Computed values

At the mTASK level, lithium hexafluorostannate in P$\bar{3}$1m shows a theoretical E$_{gap}$ of 8.21 eV. At the PBEsol level, Ti2SiMoC4 in P3m1 shows an E$_{form}$ of 0.05 eV atom⁻¹. At the r2SCAN level, CsCl-type CsBr in Pm-3m (-2.4% biaxial strain in the (110) plane, other dimensions held) shows a strain energy E$_s$ of 6.542 meV per atom and an average in-plane stress (tensile positive) of -1.071 GPa. At the r2SCAN level, O$_8$Pb$_2$Ti$_3$ in C2/m shows a harmonic mean of the directional hole effective masses of 0.653 m_e. According to r2SCAN+rVV10, C10CdMn2O10 in P-1 (remark: without LO-TO splitting) has a highest phonon wavenumber at q = 0 (without LO–TO splitting) of 2121 cm-1. At the PET-OMat-S (machine-learned potential) level, Ge$_2$Ir$_6$Si in P$\bar{6}$2m (remark: without LO-TO splitting) shows a highest phonon wavenumber at q = 0 (without LO–TO splitting) of 321 cm-1. At the r2SCAN level, Au$_2$U in Cmcm (remark: doubtful: it includes the strain energy of another functional's geometry) shows an E$_{form}$ of -0.33 eV atom⁻¹. At the HSE06 level, Al$_5$Ni$_6$Pb in Cmmm shows a density of states within about 0.4 eV of the Fermi energy of 0.275 states/eV per atom. At the HSEsol level, L12 FePd$_3$ shows a net spin moment of 1.15 μB/atom. Measurements on it find a saturation moment per atom of 1.1 μB (Cu3Au type, atomically ordered, low temperature). At the evGW@r2SCAN level, Mg$_2$N$_4$SiSn in I$\bar{4}$ shows a theoretical E$_{gap}$ of 4.04 eV. At the rSCAN level, FeNiAs in P-62m shows a net spin moment of 0.92 μB/atom. At the PBEsol level, WMo4Ge3 in I4/mcm shows an average volume per atom of 14.9 Å3/atom.